Relaxed structures from a DFT study of these cases:
- MoCl5 adsorbed on a full inhibitor layer of butylphosphonic acid (bound by BuPO3H2 → PC4H10O3* + H*; 2.8 per nm²) on wurtzite CoO(0001) with 5.7 bridging OH per nm² (a model of cobalt's native oxide)
- the reaction [C4H9O3P]H* + MoCl5 → [C4H9O3P]MoCl4* + HCl at a full inhibitor layer of butylphosphonic acid (bound by BuPO3H2 → PC4H10O3* + H*; 2.8 per nm²) on wurtzite CoO(0001) with 5.7 bridging OH per nm² (a model of cobalt's native oxide)
- the reaction MoCl5 → MoCl4* + Cl* at a full inhibitor layer of butylphosphonic acid (bound by BuPO3H2 → PC4H10O3* + H*; 2.8 per nm²) on wurtzite CoO(0001) with 5.7 bridging OH per nm² (a model of cobalt's native oxide)
- MoCl5 adsorbed on a full inhibitor layer of butylphosphonic acid (bound by BuPO3H2 → PC4H10O3* + H*; 2.8 per nm²), less one molecule per cell, on wurtzite CoO(0001) with 5.7 bridging OH per nm² (a model of cobalt's native oxide)
- the reaction MoCl5 → MoCl4* + Cl* at a full inhibitor layer of butylphosphonic acid (bound by BuPO3H2 → PC4H10O3* + H*; 2.8 per nm²), less one molecule per cell, on wurtzite CoO(0001) with 5.7 bridging OH per nm² (a model of cobalt's native oxide)
- the reaction [C4H9O3P]* + MoCl5 → Cl* + [C4H9O3P]MoCl4* at a full inhibitor layer of butylphosphonic acid (bound by BuPO3H2 → PC4H10O3* + H*; 2.8 per nm²), less one molecule per cell, on wurtzite CoO(0001) with 5.7 bridging OH per nm² (a model of cobalt's native oxide)

They can include metastable forms and reference structures, such as a clean host or a free molecule. Learned potentials proposed many of the starting structures, and made any amorphous part.

A slab (C16Co48H60O68P4), relaxed in r2SCAN+rVV10 with the first 40 atoms held:
196
Lattice="12.7368 0 0 -6.3684 11.0304 0 0 0 30" pbc="T T F"
H 1.754 0.906 6
H 8.122 0.905 6.001
H 0.161 3.662 6
H 6.529 3.664 6.001
H -1.429 6.42 6.001
H 4.937 6.42 6
H -3.023 9.176 6.001
H 3.343 9.177 6.001
O 1.616 0.841 6.953
O 7.983 0.842 6.953
O 4.662 0.851 7.036
O 11.029 0.853 7.035
O 0.023 3.599 6.952
O 3.07 3.609 7.035
O 6.391 3.6 6.953
O 9.437 3.61 7.036
O -1.568 6.356 6.953
O 1.477 6.366 7.035
O 4.799 6.357 6.953
O 7.845 6.368 7.035
O -3.161 9.113 6.953
O -0.115 9.124 7.035
O 3.206 9.114 6.953
O 6.253 9.125 7.036
Co -0.131 1.685 7.573
Co 6.237 1.686 7.574
Co -1.722 4.443 7.574
Co 4.645 4.444 7.575
Co -3.314 7.199 7.574
Co 3.053 7.201 7.575
Co -4.906 9.958 7.574
Co 1.461 9.959 7.574
Co 3.227 1.888 7.74
Co 9.595 1.89 7.74
Co 1.635 4.645 7.739
Co 8.002 4.647 7.74
Co 0.044 7.403 7.741
Co 6.411 7.405 7.74
Co -1.549 10.16 7.74
Co 4.818 10.162 7.739
O -0.053 1.847 9.534
O 6.349 1.859 9.525
O -1.643 4.592 9.537
O -3.205 7.346 9.525
O 3.125 7.336 9.542
O -4.809 10.115 9.535
O 1.546 10.118 9.546
O 4.698 4.587 9.554
O 3.115 1.847 9.675
O 9.489 1.859 9.674
O 1.516 4.54 9.679
O 7.928 4.566 9.678
O -0.034 7.319 9.674
O 6.286 7.338 9.669
O -1.587 10.06 9.674
O 4.719 10.091 9.673
Co 1.501 0.914 10.235
Co 4.753 0.921 10.168
Co 11.098 0.938 10.249
Co 6.291 3.683 10.235
Co 7.929 6.439 10.217
Co -3.235 9.17 10.196
Co 3.101 9.159 10.229
Co 7.902 0.912 10.259
Co -0.11 3.662 10.32
Co -1.641 6.4 10.272
Co 1.554 6.39 10.311
Co 4.683 6.407 10.262
Co 0.013 9.148 10.337
Co 6.342 9.197 10.26
Co 3.121 3.691 10.353
Co 9.548 3.7 10.367
O 4.697 0.878 12.101
O 7.87 6.461 12.147
O 1.543 0.876 12.202
O 7.943 0.918 12.221
O 11.007 0.903 12.187
O -0.139 3.596 12.248
O 6.301 3.67 12.193
O 1.553 6.331 12.229
O -1.633 6.417 12.203
O 4.758 6.401 12.239
O 3.171 9.133 12.197
O -3.175 9.178 12.159
O 6.324 9.206 12.216
O 3.092 3.661 12.327
O 9.517 3.732 12.304
O 0.035 9.094 12.293
Co 6.3 1.812 12.709
Co -3.218 7.328 12.723
Co -0.081 1.779 12.771
Co 3.142 1.79 12.83
Co 3.126 7.277 12.793
Co -4.776 10.065 12.767
Co -1.568 10.082 12.767
Co 1.606 10.099 12.809
Co 4.718 10.11 12.818
Co 4.716 4.569 12.873
Co 7.86 4.642 12.921
Co 6.336 7.364 12.884
Co 9.512 1.894 13.013
Co 1.466 4.524 13.108
Co -0.02 7.245 13.092
Co -1.69 4.635 13.162
O -0.068 5.432 14.1
O 8.077 2.946 14.363
O 5.852 1.756 14.649
O -0.166 1.465 14.748
O -3.309 7.354 14.731
O 2.539 7.401 14.653
O -1.473 10.428 14.744
O 3.346 1.355 14.823
H 7.324 2.53 14.842
O 7.619 5.545 14.76
O 6.217 7.925 14.819
O -4.51 9.956 14.785
O 1.715 10.518 14.79
O 10.027 1.371 14.945
O 5.086 4.627 14.861
H 5.945 8.863 14.924
O 4.943 10.262 14.854
H 8.728 0.224 14.952
H 8.721 3.33 14.985
O 1.69 3.482 14.965
H 6.048 4.801 14.979
O -2.709 4.896 15.029
H -1.608 7.641 15.032
O -0.671 7.948 14.981
H -0.767 8.926 15.041
H -4.008 9.138 14.986
H -3.957 10.731 15.01
H 0.913 2.893 15.079
H 2.446 2.866 15.07
H -0.091 5.481 15.059
P 4.762 0.854 15.218
P 11.363 0.721 15.321
P 8.985 5.978 15.315
H 4.672 5.356 15.401
H 5.622 7.399 15.41
H 2.015 9.797 15.369
H 3.911 9.372 15.998
P 3.054 7.384 16.077
O 4.368 6.673 16.292
O 3.216 8.92 16.547
H 1.768 5.64 16.828
H 0.811 7.111 16.755
C 4.922 0.896 17.01
H 6.992 1.467 16.99
C 11.531 0.692 17.11
C 8.813 6.285 17.079
C 1.761 6.699 17.109
H 6.472 10.007 17.141
H 0.377 10.77 17.085
H 0.94 0.511 17.179
H 8.046 7.064 17.162
H 4.548 1.87 17.344
H 4.263 0.13 17.432
H -2.983 6.728 17.425
H 10.641 0.204 17.521
C 6.37 0.697 17.46
H 11.511 1.731 17.455
H 7.528 4.618 17.55
C -6.303 11.012 17.574
H 9.232 4.329 17.882
C 8.441 5.085 17.941
H 1.59 9 18.527
C 1.923 6.885 18.622
H 8.52 1.677 18.895
H 2.985 6.903 18.889
H 0.164 8.07 18.932
C 6.561 0.766 18.97
H 2.191 10.949 18.985
H 1.493 6.022 19.139
C 1.24 8.153 19.121
H -4.871 9.198 19.104
C -6.204 10.908 19.09
H -4.045 10.753 19.207
C 8.037 0.807 19.345
H 6.059 1.658 19.359
C 8.217 5.497 19.392
H 7.412 6.239 19.423
H -0.296 10.937 19.443
H 0.122 0.881 19.529
C -4.93 10.202 19.534
H 5.657 10.369 19.469
H 9.117 6.004 19.76
H 6.999 3.792 19.944
C 7.878 4.33 20.307
H 8.182 0.865 20.426
H 8.703 3.617 20.357
C 1.49 8.412 20.599
H -4.879 10.104 20.619
H 2.555 8.558 20.793
H 0.965 9.303 20.946
H 1.155 7.569 21.208
H 7.666 4.666 21.323

A slab (C16Cl5Co48H60MoO68P4, net moment 1 μB), relaxed in r2SCAN+rVV10 with the first 40 atoms held:
202
Lattice="12.7368 0 0 -6.3684 11.0304 0 0 0 30" pbc="T T F"
H 1.754 0.906 6
H 8.122 0.905 6.001
H 0.161 3.662 6
H 6.529 3.664 6.001
H -1.429 6.42 6.001
H 4.937 6.42 6
H -3.023 9.176 6.001
H 3.343 9.177 6.001
O 1.616 0.841 6.953
O 7.983 0.842 6.953
O 4.662 0.851 7.036
O 11.029 0.853 7.035
O 0.023 3.599 6.952
O 3.07 3.609 7.035
O 6.391 3.6 6.953
O 9.437 3.61 7.036
O -1.568 6.356 6.953
O 1.477 6.366 7.035
O 4.799 6.357 6.953
O 7.845 6.368 7.035
O -3.161 9.113 6.953
O -0.115 9.124 7.035
O 3.206 9.114 6.953
O 6.253 9.125 7.036
Co -0.131 1.685 7.573
Co 6.237 1.686 7.574
Co -1.722 4.443 7.574
Co 4.645 4.444 7.575
Co -3.314 7.199 7.574
Co 3.053 7.201 7.575
Co -4.906 9.958 7.574
Co 1.461 9.959 7.574
Co 3.227 1.888 7.74
Co 9.595 1.89 7.74
Co 1.635 4.645 7.739
Co 8.002 4.647 7.74
Co 0.044 7.403 7.741
Co 6.411 7.405 7.74
Co -1.549 10.16 7.74
Co 4.818 10.162 7.739
O -0.042 1.88 9.522
O 6.358 1.855 9.525
O -1.629 4.603 9.524
O -3.268 7.338 9.537
O 3.121 7.327 9.545
O -4.824 10.144 9.524
O 4.735 4.57 9.554
O 1.558 10.089 9.552
O 9.469 1.824 9.667
O 3.115 1.873 9.677
O 1.556 4.576 9.681
O 7.944 4.579 9.683
O -0.049 7.316 9.667
O 6.33 7.317 9.68
O -1.614 10.072 9.673
O 4.693 10.054 9.666
Co 1.508 0.935 10.239
Co 4.75 0.942 10.177
Co 11.113 0.916 10.175
Co -1.68 6.421 10.224
Co 4.696 6.404 10.232
Co -3.268 9.174 10.189
Co 6.342 9.189 10.237
Co 7.879 0.883 10.274
Co -0.076 3.697 10.279
Co 6.327 3.669 10.268
Co 9.555 3.679 10.311
Co 1.547 6.416 10.337
Co 3.097 9.129 10.294
Co -0.007 9.157 10.309
Co 3.15 3.713 10.382
Co 7.925 6.41 10.362
O 11.087 0.872 12.096
O 4.71 0.952 12.102
O -1.706 6.473 12.146
O -3.242 9.203 12.139
O 7.896 0.846 12.239
O 1.536 0.935 12.199
O 9.617 3.606 12.24
O -0.079 3.698 12.187
O 6.418 3.658 12.219
O 4.727 6.41 12.192
O -0.035 9.11 12.249
O 6.324 9.208 12.18
O 1.485 6.427 12.256
O 7.843 6.364 12.313
O 3.157 9.066 12.276
O 3.13 3.745 12.353
Co -0.077 1.87 12.725
Co -1.635 10.13 12.719
Co 6.315 1.817 12.835
Co 9.528 1.766 12.837
Co 3.139 1.86 12.839
Co 4.821 4.576 12.834
Co -3.284 7.374 12.805
Co -4.825 10.118 12.791
Co 4.716 10.099 12.823
Co 3.119 7.225 12.921
Co 6.283 7.384 12.86
Co 1.564 10.019 12.87
Co -1.649 4.657 13.049
Co -0.137 7.266 13.027
Co 8.033 4.495 13.073
Co 1.499 4.616 13.192
O -0.145 5.455 14.098
O 9.617 5.201 14.39
O -0.479 1.893 14.647
O 5.804 1.709 14.746
O 7.835 3.235 14.698
O 2.854 6.435 14.7
O -1.559 10.421 14.666
O 5.034 10.521 14.721
O 3.286 1.377 14.778
O 9.78 1.415 14.812
O 5.268 4.757 14.79
O -3.334 7.651 14.802
O 5.811 7.893 14.755
O -4.607 10.061 14.791
O 1.705 10.283 14.837
O 1.595 3.499 14.918
O -0.662 8.022 14.884
H 8.606 0.063 14.997
H 7.033 2.745 15.002
H 8.622 2.772 15.046
H 0.798 2.93 15.043
H -1.626 7.821 14.996
H 5.712 8.822 15.047
H -0.67 9.006 14.956
H -4.051 9.28 15.016
H -4.108 10.872 15.025
H 6.154 5.115 15.072
H -0.148 5.512 15.058
P 4.663 0.813 15.24
P 11.202 0.928 15.231
H 2.356 2.934 15.158
H 4.615 5.328 15.227
H 6.433 7.39 15.339
O 7.486 6.073 15.39
P 8.988 6.241 15.356
H 2.146 9.556 15.379
P 2.791 6.972 16.138
O 2.878 8.476 16.233
H 0.483 6.835 16.436
H 0.793 0.938 16.925
H 1.289 5.29 16.852
O 4.036 6.343 16.886
C 4.618 0.715 17.014
C 11.364 1.006 17.001
H 8.98 4.052 17.047
C -3.035 6.097 16.989
C 1.323 6.378 16.968
H -2.041 6.553 16.976
H 3.761 0.074 17.254
H 11.227 2.06 17.263
H -2.021 4.212 17.26
H 4.363 1.716 17.377
H -0.246 10.219 17.373
H 6.4 10.441 17.366
C -0.022 0.495 17.512
H 10.544 0.451 17.467
H 6.729 0.835 17.453
C 9.752 4.66 17.53
H -3.667 6.72 17.63
C 5.874 0.201 17.715
H 3.367 8.989 17.693
Cl 6.31 3.76 17.91
Cl 3.058 3.774 18.158
Mo 4.821 5.397 18.364
C 1.276 6.772 18.445
Cl 6.505 7.04 18.442
H 1.188 7.859 18.532
H -0.815 6.397 18.731
H 2.213 6.506 18.943
Cl 3.726 9.338 18.934
H 2.351 0.727 19.005
C 0.189 0.823 18.986
H 8.93 2.51 19.031
C 9.535 4.591 19.038
H 0.174 1.911 19.116
H 0.217 5.01 19.054
C 5.667 0.213 19.228
C 0.134 6.095 19.187
H 8.553 5.021 19.258
H -4.816 10.214 19.37
C 1.502 0.266 19.516
H 5.362 1.222 19.527
H 10.622 2.759 19.468
H -2.469 5.223 19.548
H -1.543 10.587 19.474
H 12.087 0.421 19.562
C 9.615 3.17 19.573
H 0.848 9.809 19.74
H 7.748 0.449 19.792
C 0.535 10.821 20.004
H 1.618 0.466 20.582
H 9.349 3.125 20.63
Cl 4.399 5.622 20.556
C 0.128 6.44 20.669
H 0.02 7.517 20.821
H 1.063 6.13 21.14
H 0.354 10.845 21.08
H -0.691 5.944 21.193

A slab (C16Cl4Co48H59MoO68P4, net moment 1 μB), relaxed in r2SCAN+rVV10 with the first 40 atoms held:
200
Lattice="12.7368 0 0 -6.3684 11.0304 0 0 0 30" pbc="T T F"
H 1.754 0.906 6
H 8.122 0.905 6.001
H 0.161 3.662 6
H 6.529 3.664 6.001
H -1.429 6.42 6.001
H 4.937 6.42 6
H -3.023 9.176 6.001
H 3.343 9.177 6.001
O 1.616 0.841 6.953
O 7.983 0.842 6.953
O 4.662 0.851 7.036
O 11.029 0.853 7.035
O 0.023 3.599 6.952
O 3.07 3.609 7.035
O 6.391 3.6 6.953
O 9.437 3.61 7.036
O -1.568 6.356 6.953
O 1.477 6.366 7.035
O 4.799 6.357 6.953
O 7.845 6.368 7.035
O -3.161 9.113 6.953
O -0.115 9.124 7.035
O 3.206 9.114 6.953
O 6.253 9.125 7.036
Co -0.131 1.685 7.573
Co 6.237 1.686 7.574
Co -1.722 4.443 7.574
Co 4.645 4.444 7.575
Co -3.314 7.199 7.574
Co 3.053 7.201 7.575
Co -4.906 9.958 7.574
Co 1.461 9.959 7.574
Co 3.227 1.888 7.74
Co 9.595 1.89 7.74
Co 1.635 4.645 7.739
Co 8.002 4.647 7.74
Co 0.044 7.403 7.741
Co 6.411 7.405 7.74
Co -1.549 10.16 7.74
Co 4.818 10.162 7.739
O -0.035 1.88 9.524
O 6.349 1.854 9.524
O -1.626 4.599 9.528
O -3.267 7.34 9.538
O 3.119 7.319 9.541
O 1.555 10.089 9.546
O -4.819 10.159 9.524
O 4.731 4.563 9.553
O 9.471 1.833 9.666
O 3.105 1.873 9.677
O 1.557 4.572 9.686
O 7.949 4.58 9.683
O -0.046 7.31 9.667
O 6.332 7.314 9.679
O -1.618 10.077 9.672
O 4.692 10.062 9.666
Co 4.737 0.946 10.182
Co 11.117 0.927 10.174
Co -1.679 6.419 10.224
Co 4.697 6.399 10.223
Co -3.271 9.178 10.19
Co 6.349 9.193 10.215
Co 1.505 0.942 10.272
Co 7.88 0.886 10.256
Co -0.075 3.692 10.293
Co 6.33 3.671 10.26
Co 9.558 3.684 10.324
Co 1.549 6.411 10.344
Co 3.097 9.125 10.274
Co -0.012 9.155 10.297
Co 3.148 3.706 10.393
Co 7.929 6.41 10.365
O 11.089 0.892 12.095
O 4.68 0.957 12.107
O -1.708 6.472 12.147
O -3.25 9.207 12.139
O 7.899 0.846 12.217
O 1.527 0.954 12.238
O -0.089 3.688 12.206
O 6.436 3.657 12.209
O 4.731 6.399 12.179
O 3.15 9.046 12.249
O -0.049 9.105 12.232
O 6.333 9.213 12.156
O 9.615 3.617 12.257
O 1.494 6.423 12.266
O 7.845 6.362 12.319
O 3.137 3.737 12.367
Co -1.642 10.133 12.715
Co 6.311 1.809 12.788
Co 9.521 1.769 12.833
Co -0.09 1.873 12.793
Co 4.837 4.564 12.824
Co -3.285 7.378 12.806
Co 6.28 7.389 12.832
Co 1.56 10.01 12.833
Co -4.831 10.125 12.799
Co 4.705 10.095 12.757
Co 3.134 1.862 12.909
Co 3.13 7.215 12.927
Co -0.135 7.268 13.021
Co 8.034 4.5 13.092
Co -1.652 4.666 13.062
Co 1.497 4.609 13.188
O -0.14 5.461 14.1
O 9.613 5.233 14.417
O 5.024 10.497 14.645
O 5.812 1.748 14.695
O -0.505 1.866 14.732
O 7.834 3.281 14.737
O 2.961 6.43 14.719
O 5.826 7.895 14.724
O -1.52 10.44 14.655
O 9.754 1.391 14.806
O 5.256 4.808 14.784
O -3.325 7.685 14.797
O -4.581 10.084 14.794
O 1.681 10.272 14.781
O 3.313 1.374 14.861
O 1.579 3.483 14.902
O -0.652 8.035 14.874
H -0.642 9.019 14.94
H 8.554 0.066 14.95
H 7.032 2.758 14.985
H -1.619 7.85 14.985
H 5.682 8.822 15.003
H -4.031 9.295 15.011
H -4.075 10.892 15.035
H 8.618 2.803 15.066
H 0.799 2.908 15.077
H 6.132 5.165 15.088
H 4.582 5.436 15.101
H -0.137 5.508 15.061
P 4.716 0.826 15.247
P 11.161 0.87 15.228
H 2.356 3.001 15.24
H 6.464 7.414 15.314
H 2.16 9.548 15.33
P 9.001 6.285 15.379
O 7.5 6.128 15.459
P 2.847 7.076 16.119
O 2.907 8.568 16.135
H 0.539 6.835 16.348
H 1.408 5.374 16.896
C 1.381 6.466 16.939
O 4.086 6.503 16.94
H 0.181 10.336 16.932
H 6.598 10.463 16.949
C 4.88 0.69 17.018
C 11.248 0.736 17.006
C -3.002 6.181 17.01
H -2.013 6.649 16.992
H 7.01 0.985 17.099
H 0.626 1.124 17.21
H 9.015 4.14 17.155
H -1.981 4.302 17.322
H 4.142 11.009 17.297
C 6.281 0.239 17.438
H 10.935 1.689 17.445
H -2.251 11.011 17.361
C -0.088 0.336 17.48
H 4.633 1.663 17.454
C 9.799 4.764 17.596
H -3.644 6.813 17.636
Cl 3.165 3.749 17.85
Cl 6.407 3.864 17.952
Mo 4.816 5.434 18.331
C 1.252 6.962 18.384
H 0.826 7.97 18.378
H -0.562 5.872 18.706
Cl 6.421 7.128 18.693
H 1.862 9.893 18.793
C 6.418 0.054 18.944
H 2.234 7.058 18.859
H -4.619 9.864 18.894
C -0.017 0.08 18.98
H 8.515 0.567 19.116
C 9.62 4.766 19.11
H 2.089 0.547 19.202
C 0.387 6.035 19.226
H 5.669 10.294 19.236
H 9.081 2.68 19.26
H 0.877 5.058 19.288
H 8.624 5.159 19.333
H -0.624 10.283 19.27
C 1.484 10.759 19.341
C -4.97 10.758 19.418
H -0.365 0.967 19.521
H 6.084 0.964 19.454
H 10.796 2.996 19.548
H -2.405 5.461 19.567
C 9.786 3.382 19.713
H 1.57 10.546 20.408
Cl 4.104 5.54 20.464
H -4.922 10.551 20.488
C 0.131 6.586 20.62
H -0.384 7.549 20.576
H 9.604 3.385 20.789
H -0.483 5.906 21.214
H 1.071 6.736 21.155

A slab (C16Cl5Co48H60MoO68P4, net moment 1 μB), relaxed in r2SCAN+rVV10 with the first 40 atoms held:
202
Lattice="12.7368 0 0 -6.3684 11.0304 0 0 0 30" pbc="T T F"
H 1.754 0.906 6
H 8.122 0.905 6.001
H 0.161 3.662 6
H 6.529 3.664 6.001
H -1.429 6.42 6.001
H 4.937 6.42 6
H -3.023 9.176 6.001
H 3.343 9.177 6.001
O 1.616 0.841 6.953
O 7.983 0.842 6.953
O 4.662 0.851 7.036
O 11.029 0.853 7.035
O 0.023 3.599 6.952
O 3.07 3.609 7.035
O 6.391 3.6 6.953
O 9.437 3.61 7.036
O -1.568 6.356 6.953
O 1.477 6.366 7.035
O 4.799 6.357 6.953
O 7.845 6.368 7.035
O -3.161 9.113 6.953
O -0.115 9.124 7.035
O 3.206 9.114 6.953
O 6.253 9.125 7.036
Co -0.131 1.685 7.573
Co 6.237 1.686 7.574
Co -1.722 4.443 7.574
Co 4.645 4.444 7.575
Co -3.314 7.199 7.574
Co 3.053 7.201 7.575
Co -4.906 9.958 7.574
Co 1.461 9.959 7.574
Co 3.227 1.888 7.74
Co 9.595 1.89 7.74
Co 1.635 4.645 7.739
Co 8.002 4.647 7.74
Co 0.044 7.403 7.741
Co 6.411 7.405 7.74
Co -1.549 10.16 7.74
Co 4.818 10.162 7.739
O -0.047 1.85 9.525
O 6.358 1.855 9.527
O -1.649 4.587 9.532
O -3.24 7.348 9.528
O 3.133 7.338 9.539
O -4.809 10.117 9.529
O 4.724 4.581 9.554
O 1.559 10.096 9.552
O 3.11 1.85 9.673
O 9.468 1.847 9.67
O 1.537 4.561 9.675
O 7.937 4.575 9.679
O -0.042 7.32 9.665
O 6.299 7.32 9.668
O -1.591 10.055 9.674
O 4.709 10.078 9.674
Co 1.503 0.908 10.242
Co 4.753 0.924 10.16
Co 11.092 0.937 10.221
Co -1.667 6.412 10.217
Co -3.245 9.174 10.21
Co 6.345 9.185 10.248
Co 7.895 0.89 10.283
Co -0.086 3.671 10.268
Co 6.314 3.676 10.258
Co 1.564 6.411 10.309
Co 4.686 6.405 10.268
Co 7.919 6.429 10.283
Co 3.108 9.142 10.282
Co 0.014 9.15 10.326
Co 3.142 3.697 10.352
Co 9.536 3.681 10.363
O 4.697 0.894 12.083
O 11.006 0.925 12.142
O -1.684 6.434 12.149
O 1.51 0.872 12.2
O 7.912 0.866 12.24
O -0.085 3.652 12.188
O 6.371 3.672 12.215
O 1.531 6.393 12.215
O 4.728 6.415 12.228
O 7.861 6.431 12.216
O -3.193 9.191 12.166
O 6.327 9.174 12.189
O 3.132 3.678 12.317
O 9.541 3.696 12.295
O 0.007 9.081 12.268
O 3.164 9.088 12.259
Co -0.093 1.828 12.745
Co 6.292 1.806 12.741
Co 3.122 1.794 12.811
Co 4.767 4.572 12.845
Co -3.26 7.357 12.776
Co -4.815 10.057 12.813
Co -1.583 10.101 12.77
Co 4.723 10.121 12.781
Co 3.107 7.26 12.934
Co 6.303 7.351 12.915
Co 1.589 10.05 12.882
Co 9.492 1.842 13.024
Co -1.626 4.64 13.006
Co 7.913 4.619 13.045
Co -0.084 7.236 13.02
Co 1.531 4.566 13.143
O -0.058 5.444 14.024
O 8.048 2.92 14.406
O 3.313 1.328 14.747
O -0.285 1.761 14.701
O 5.804 1.8 14.661
O -2.621 4.884 14.721
O 2.757 6.554 14.728
O -1.442 10.45 14.714
O 5.221 10.406 14.665
O 5.129 4.773 14.816
O -3.234 7.354 14.774
O 5.931 7.901 14.793
O -4.478 9.935 14.796
O 1.76 10.35 14.836
O 9.979 1.281 14.912
H 7.261 2.516 14.854
O 1.687 3.485 14.912
O 7.724 5.561 14.912
O -0.636 7.977 14.878
H 8.763 0.058 15.01
H 0.899 2.904 15.047
H -0.149 5.443 14.981
H -1.582 7.705 15.001
H 5.74 8.859 14.96
H -0.672 8.955 14.994
H -3.952 9.147 15.039
H -3.977 10.74 15.042
H 2.445 2.89 15.084
H 8.728 3.114 15.068
H 6.056 4.982 15.073
P 4.724 0.864 15.219
P 11.399 0.786 15.269
H 4.563 5.434 15.252
P 9.162 5.924 15.323
H 2.061 9.594 15.425
H 6.242 7.524 15.642
P 2.64 6.983 16.193
H 0.354 6.54 16.414
O 2.607 8.484 16.389
H 1.361 5.121 16.816
O 3.924 6.396 16.888
C 11.603 0.72 17.038
C 4.721 0.915 16.994
C 1.23 6.195 16.971
H -5.782 10.447 16.994
H 0.989 1.126 17.128
C -3.286 5.95 17.093
H -1.685 4.498 17.184
H 3.961 0.201 17.334
H 6.809 1.351 17.298
H 4.351 1.911 17.266
H -2.622 6.8 17.285
H 11.316 1.701 17.429
H 9.457 3.802 17.4
H 4.517 11.024 17.433
C 0.289 0.354 17.475
H 0.052 10.678 17.464
H 8.508 6.178 17.592
C 6.057 0.656 17.687
C -2.661 4.672 17.654
Cl 6.477 7.523 17.831
H 3.055 8.93 17.792
Cl 6.549 4.159 17.853
H -0.787 7.645 18.213
H 0.659 8.637 18.209
Mo 4.959 5.694 18.358
C 1.034 6.533 18.458
Cl 3.348 3.974 18.637
C 0.189 7.778 18.696
H 0.56 5.673 18.942
H -4.145 10.045 18.922
C 0.407 0.192 18.986
H 1.996 6.65 18.967
Cl 3.441 9.233 19.057
H 2.495 0.751 19.174
C 5.914 0.855 19.193
C -2.501 4.753 19.167
H -0.777 3.446 19.307
H 6.12 10.406 19.301
H 5.432 1.821 19.372
H -1.954 5.669 19.416
C -4.53 10.942 19.418
H 0.042 1.098 19.48
H 10.415 2.621 19.541
H 5.227 0.096 19.587
H 7.918 1.573 19.563
H 9.246 4.855 19.625
C -1.776 3.547 19.743
H 1.371 10.863 19.775
C 7.243 0.792 19.926
C 0.004 8.059 20.18
H -0.632 8.929 20.348
Cl 4.939 6.252 20.526
H -4.464 10.774 20.494
H -0.454 7.206 20.687
H 0.968 8.252 20.654
H -1.657 3.628 20.824
H 7.112 0.941 20.999
